Task: estimate the MVS result for Sn substituting for Al (next to 8 Al and 4 Ti) in TiTaAl4 (I-4m2, No. 119) (1 in 16).
Answer: density of states within about 0.4 eV of the Fermi level 0.441 states/eV per atom

Task: estimate the optB88-vdW result for Cu substituting for Au in CaPdAu (C2/m, No. 12) (1 in 12).
Answer: density of states within about 0.4 eV of the Fermi level 0.367 states/eV per atom

Q: What does HSEsol give for a neutral Hf-on-Nb antisite defect in Hf2NbAg (P4/mmm, No. 123) (32-atom cell)?
A: The density of states within about 0.4 eV of the Fermi level is 0.837 states/eV per atom.

Task: estimate the LDA result for Pt substituting for Ni in Ni3Ga7 (Im-3m) (1 in 12).
Answer: density of states within about 0.4 eV of the Fermi level 0.262 states/eV per atom

Task: estimate the PBEsol result for CoRuPt2Ni3 (Imm2).
Answer: density of states within about 0.4 eV of the Fermi level 1.423 states/eV per atom, spin polarisation near the Fermi level -32.02 %, largest spin moment on one atom 1.793 μB and energy of mixing from CoPt3Ni3 and CoRu3Ni3 in the Imm2 structure 6.317 meV/atom

Task: estimate the MVS result for Bi substituting for Ta (site 1 of 4) in Ta5Nb2MoC8 (C2/m) (1 in 10).
Answer: density of states within about 0.4 eV of the Fermi level 0.331 states/eV per atom

Task: estimate the vdW-DF2 result for B substituting for C (site 7 of 7) in Hf2Ta4NbC7 (I4mm, No. 107) (14.3% B).
Answer: density of states within about 0.4 eV of the Fermi level 0.317 states/eV per atom

Task: estimate the PBEsol result for Co substituting for Ni (site 2 of 3) in Fe7PtNi6 (P4/mmm, No. 123) (16.7% Co).
Answer: density of states within about 0.4 eV of the Fermi level 0.922 states/eV per atom, spin polarisation near the Fermi level -33.27 %, net spin moment of the cell 23.18 μB and largest spin moment on one atom 2.662 μB